amorphous InGaZnO4 (cooled at 270 K/ps), Ga atom (neighbours O at 1.87, 1.90, 1.94 and 2.04 Å; H at 1.70 Å; nearest metal Ga at 3.04 Å; 1.7 Å from the defect) at an O vacancy holding two H (charge 0; as two H on metals; the missing O was bonded to 2 In and 2 Ga; nearest metals Ga at 1.8 Å, In at 2.1 Å, Ga at 2.4 Å, In at 2.5 Å and In at 3.6 Å)
functional: HSE06 on r2SCAN geometries
remark: such values missed their lab check; a learned potential made the glass
C_Q (e²qQ/h) of ⁷¹Ga: 15.3 MHz
quadrupolar asymmetry parameter η_Q: 0.59